compound  symmetry  case  experimental value  functional  remark  surface formation energy [J/m²]
Be2 Pt2 Y1(112) surface  I4/mmm, tetragonal  -  -  LDA  -  1.87
Hf2 Te2 Ti1(001) surface  I4/mmm, tetragonal  -  -  r2SCAN+D4  -  0.16
TlBi3Te2I6  R-3m  (01-12) surface  -  r2SCAN+rVV10  -  0.24
Ga8Sn2O15  C2/c  (10-1) surface  -  r2SCAN  perhaps lowered by a distortion  0.36
Er1 Ru4 Sc1 Zr2(100) surface  P4mm, tetragonal  -  -  r2SCAN  -  2.18
tricalcium arsenate (Ca<sub>3</sub>(AsO<sub>4</sub>)<sub>2</sub>)  P2<sub>1</sub>/c, monoclinic  (10-1) surface plane  -  r2SCAN  -  0.69
chalcopyrite magnesium silicon phosphide(110) surface  -  -  -  r2SCAN  -  0.90
As4 Ge1 Si5(201) surface  C2/m, monoclinic  -  -  r2SCAN  -  0.27
La1 O4 Sr3(310) surface  Pm-3m, cubic  -  -  PBEsol  -  0.78
Fe1 Mn3 Y2(02-21) surface  R-3m, rhombohedral  -  -  r2SCAN  -  1.43
Ga4 Ge19 Rb4(310) surface  P-43n, cubic  -  -  r2SCAN  may be polar  0.85
MgAl2Te4  Pmm2  (001) surface  -  r2SCAN+rVV10  -  0.38
CaCO3  Cc  (021) surface  CaCO3 (R-3c): surface energy 0.23 J/m² (single crystal, solid-vapour)  r2SCAN  may be polar  0.81
Al1 B2 In1 O6(01-12) surface  R-3, rhombohedral  -  -  r2SCAN  -  1.25
Ba2 Ge1(10-11) surface  P-62m, hexagonal  -  -  r2SCAN  -  0.52
Ga2 Sc1(130) surface  Cmcm, orthorhombic  -  -  r2SCAN+rVV10  -  1.08
dimolybdenum trisulfide (Mo<sub>2</sub>S<sub>3</sub>)  P-1, triclinic  (10-1) surface plane  -  r2SCAN+rVV10  -  0.46
N8 W2 Zr3(110) surface  Cmce, orthorhombic  -  -  r2SCAN  -  1.52
K2BaMo2O8  R3m  (10-11) surface  -  r2SCAN+rVV10  -  0.50
As1 Be1 In1 Te1(11-20) surface  R3m, rhombohedral  -  -  r2SCAN+rVV10  -  0.59
Ti2NbPt3Al2Ge  Imm2  (011) surface  -  r2SCAN  -  1.95
CaZnTaN3  Cc  (010) surface  -  r2SCAN  -  1.55
Ca6Sn2NCl  Fm-3m  (311) surface  -  r2SCAN  -  0.79
CoGaAl  Pnma  (010) surface, no spin  -  r2SCAN  -  1.70